Simulation summary

optB86b-vdW gives BiGeTe3 (R-3) a net magnetization of 0.00 Bohr magnetons per atom. r2SCAN gives Mo2AsS2 (P21/m) a net magnetization of 0.00 Bohr magnetons per atom. r2SCAN gives KBaCu (P-3m1) a net magnetization of 0.00 Bohr magnetons per atom. r2SCAN gives MgHfCu4 (F-43m) a net magnetization of 0.00 Bohr magnetons per atom. r2SCAN+rVV10 gives LiMgAlF6 (P321) a net magnetization of 0.00 Bohr magnetons per atom. r2SCAN gives Th5AsS4 (Immm) a net magnetization of 0.00 Bohr magnetons per atom. r2SCAN predicts that CaZnSn (P6_3/mmc) has a net magnetization of 0.00 Bohr magnetons per atom. r2SCAN predicts that SrCaF4 (I4_1/amd) has a net magnetization of 0.00 Bohr magnetons per atom. r2SCAN gives Cu2HgSiTeS3 (Cm) a net magnetization of 0.00 Bohr magnetons per atom. r2SCAN+rVV10 predicts that RbSe4 (Pbcm) has a net magnetization of 0.00 Bohr magnetons per atom. r2SCAN gives Y4Co3Cu (Pmm2) (remark: the magnetic order is undecided) a net magnetization of 0.00 Bohr magnetons per atom. r2SCAN predicts that Ti3C2S (P6_3/mmc) has a net magnetization of 0.00 Bohr magnetons per atom.